Simulation summary

Crystal  System  Method  Remark  Result
the reaction Ru(acac)2* → Ru(CH3C(O)CHC(CH2)O)(acac)* + H* on Ru(0001)  acac: acetylacetonate  RPBE//rev-vdW-DF2  this method puts whole depositions too far uphill  energy of reaction with all species adsorbed separately -0.55 eV
pristine Cu(111)  reaction Ru(EtCp)(dmpd) → Ru(EtCp)* + dmpd* (Ru(EtCp)(dmpd) = (2,4-dimethylpentadienyl)(ethylcyclopentadienyl)ruthenium), simulation cell cross-section 0.88 nm²  r2SCAN+rVV10  not checked against measurements  adsorbed-product state energy with respect to the isolated reactants (with annealing of the surface) -0.26 eV
reaction Ir(Me-amd)(CO)2* → Ir(CH3NC(CH3)NCH2)(CO)2* + H* on Ir(111)  Me-amd: N,N'-dimethylacetamidinate  RPBE//rev-vdW-DF2  this method puts whole depositions too far uphill  energy of reaction with all species adsorbed separately 0.40 eV
the reaction CH3C(CH2)O* + O* → CH3C(CH)O* + OH* on Mo(110)  -  rev-vdW-DF2  not checked against measurements  energy of reaction with all species adsorbed separately 0.69 eV
pristine W(110)  reaction Mo(CO)6 → Mo(CO)5* + CO* at a full inhibitor layer of 1,2,4-triazole (bound by triazole → C2H3N3*; 2.7 per nm²), less one molecule per cell,, simulation cell cross-section 1.48 nm²  r2SCAN+rVV10  not checked against measurements  ΔE_rxn (separated reactants → adsorbed products) -4.60 eV
reaction Ti(CH₃)₂Cl₂* → Ti(CH₃)Cl₂* + CH₃* on Al-terminated γ-TiAl(110)  -  rev-vdW-DF2  this method puts whole depositions too far uphill  energy of reaction with all species adsorbed separately 0.39 eV
dissociation of adsorbed CH₃N(CH)CH₂ into adsorbed CH₃NCH₂ and CH on the Al-terminated RuAl(100) surface  -  rev-vdW-DF2  not checked against measurements  energy of reaction with all species adsorbed separately 0.37 eV
the reaction CH2CHC* → CHCHC* + H* on Si-terminated Mo3Si(110)  -  optB88-vdW//rev-vdW-DF2  not checked against measurements  energy of reaction with all species adsorbed separately 0.18 eV
dissociation of adsorbed CH₃CH₂CH₂ into adsorbed CH₃CHCH₂ and H on the Co/Si-terminated CoSi(100) surface  -  RPBE//rev-vdW-DF2  not checked against measurements  energy of reaction with all species adsorbed separately 0.13 eV
amorphous Al2O3 with 7.2 OH per nm²  reaction MoCl5 → MoCl4* + Cl* at a full inhibitor layer of 1-octanethiol (bound by OctSH + OH* → C8H17S* + H2O; 4.5 per nm²), less one molecule per cell,, 1.11 nm² cell  HSE06-D3(BJ)//r2SCAN+rVV10  not checked against measurements; a product has no bond to the surface, and might desorb; a surface atom is drawn up, over an unknown barrier; its electronic state is in doubt; one patch of a glass that a learned potential made; the slab has a lower form  ΔE_rxn (separated reactants → adsorbed products) -0.76 eV
Br-covered NiAl(110) (1.1 Br/nm² on the terrace)  etch step *Al + *Br → AlBr(g) (the Al is an adatom, and takes Br from the terrace), 0.92 nm^2 surface supercell  r2SCAN+rVV10  not checked against measurements  reaction energy including product desorption 1.89 eV; reaction energy to the adsorbed products, before desorption -1.00 eV; desorption energy (E_des) of the gas-phase product 2.88 eV
dissociation step *RhCl(CO)₂ → *RhCl(CO) + *CO on the (211) facet of Rh  -  RPBE//rev-vdW-DF2  this method puts whole depositions too far uphill  energy of reaction with all species adsorbed separately -0.61 eV